SiH3(NEt2) adsorbed on Si(100)-(2×1), with one H on each dimer atom, molecular adsorption, coverage 0.85 nm⁻²; RPBE-D3//r²SCAN+rVV10 (remark: not checked against measurements); adsorption energy, negative when adsorption is favourable -0.39 eV
SiMe4 adsorbed on amorphous SiO2 with 4.1 OH per nm², molecular adsorption, coverage 0.69 nm⁻²; ωB97M-V//r²SCAN+rVV10 (remark: the same calculation in r2SCAN+rVV10 missed its lab check; one small patch, and a learned potential made the glass; the surface is metastable, as it has a lower form); adsorption energy, negative when adsorption is favourable -0.66 eV
SiH₃Cl adsorbed on OH-terminated amorphous HfO₂ (6.7 OH nm⁻²), molecular adsorption, coverage 0.84 nm⁻²; HSE06-D3//r²SCAN+rVV10 (remark: not checked against measurements; one small patch, and a learned potential made the glass; at best metastable, as a reacted form is lower in r2SCAN+rVV10); adsorption energy, negative when adsorption is favourable -0.83 eV
trisilylamine adsorbed on Ru(0001), with a full layer of H in fcc hollows, coverage 0.99 per nm², intact; r²SCAN+rVV10 (remark: not checked against measurements); adsorption energy, negative when adsorption is favourable -0.58 eV